* Ti-Pd-Au compound Ti$_{4}$Pd$_{4}$Au$_{3}$ (space group I4/mmm): r²SCAN+SOC (remark: doubtful: it includes the strain energy of another functional's geometry) energy of formation -0.6 eV/atom